Simulation summary

## InAuY (space group P31m)
r²SCAN results
lattice constant a: 7.674 Å
lattice constant c: 4.026 Å

## ScIrCoIn (space group F-43m), (110) surface, 6.7 Å film
GGA-PBEsol results
surface energy: 1.78 J/m²

## MnP-type PdGe (space group Pnma), (110) surface, 7.6 Å film
HSE results
remark: doubtful: it includes the strain energy of another functional's geometry
surface energy: 1.27 J/m²

## WMoPt4 (space group P4/mmm)
PET-OMAD-S (machine-learned potential) results
volume: 15.0 Å³ per atom

## Ag7Pt2 (space group P-62m)
vdW-DF3-opt1 results
remark: doubtful: it includes the strain energy of another functional's geometry
energy of formation: 0.04 eV per atom

## BiAuSr (space group P63mc), (11-20) surface plane, t_film = 4.8 Å
HSE results
ionization potential: 4.01 eV

## Ti2LaKO6 (space group P4/mmm), N dopant on an O site (site 2 of 3), with 8.33% nitrogen
LDA results
calculated widest gap near the Fermi level: 0.810 eV
calculated gap between filled and empty levels: 0.000 eV

## Pd2IrLa3Mg3 (space group P-62m), (10-10) surface plane, t_film = 19.4 Å
GGA-PBEsol results
work function: 2.84 eV